DFT results

Rb₂Ag₂ZrSe₂Te₂ (No. 5), neutral rubidium monovacancy (V_Rb), 36-atom supercell / r2SCAN / avg. 1NN radial relaxation around the defect (+ outward, − inward): -0.039 Å / largest atomic shift in the host crystal: 0.392 Å
SnGe7 (Imm2), neutral Ge vacancy (site 5 of 7), 32-atom cell / r2SCAN / avg. 1NN radial relaxation around the defect (+ outward, − inward): -0.479 Å / largest atomic shift in the host crystal: 1.796 Å
TiNbMo₂ (No. 225), neutral antisite titanium on the niobium sublattice (Ti_Nb), 32-atom supercell / r2SCAN / avg. 1NN radial relaxation around the defect (+ outward, − inward): 0.003 Å / largest atomic shift in the host crystal: 0.022 Å
MgCr₆P₄ (No. 187), neutral antisite magnesium on the chromium sublattice (Mg_Cr) (11-fold site), 33-atom supercell / PBEsol / avg. 1NN radial relaxation around the defect (+ outward, − inward): 0.048 Å / largest atomic shift in the host crystal: 0.104 Å
Ga₂Al₂As₃Sb (No. 156), neutral antisite arsenic on the aluminum sublattice (As_Al) (site 1 of 2), 32-atom supercell / r2SCAN / avg. 1NN radial relaxation around the defect (+ outward, − inward): 0.118 Å / largest atomic shift in the host crystal: 0.135 Å
H₃SBr (No. 160), neutral sulfur monovacancy (V_S), 35-atom supercell / r²SCAN+D3(BJ) / avg. 1NN radial relaxation around the defect (+ outward, − inward): -0.305 Å / largest atomic shift in the host crystal: 1.535 Å
MgZn₆O₇ (No. 44), neutral oxygen monovacancy (V_O) (site 1 of 4), 28-atom supercell / r2SCAN / avg. 1NN radial relaxation around the defect (+ outward, − inward): -0.115 Å / largest atomic shift in the host crystal: 0.269 Å
Hf₃Zr₃PdSb₂ (No. 157), neutral zirconium monovacancy (V_Zr), 27-atom supercell / r2SCAN / avg. 1NN radial relaxation around the defect (+ outward, − inward): -0.019 Å / largest atomic shift in the host crystal: 0.080 Å